Calculated properties

When wurtsalt ZnZrN2 (temperature: 300) is calculated with Boltzmann equation in r2SCAN, the mean lattice thermal conductivity at 300 K by the Boltzmann equation in r2SCAN is 8.25 W/(m K), the lattice thermal conductivity in its worst direction at 300 K by the Boltzmann equation in r2SCAN is 7.12 W/(m K), the ratio of the best direction's lattice thermal conductivity to the worst's at 300 K by the Boltzmann equation in r2SCAN is 1.24, the mean width of the phonons, as a share of their frequency, at 300 K by the Boltzmann equation in r2SCAN is 3.41 % and the share of the lattice thermal conductivity that is tunnelling between modes at 300 K by the Boltzmann equation in r2SCAN is 4.54 %.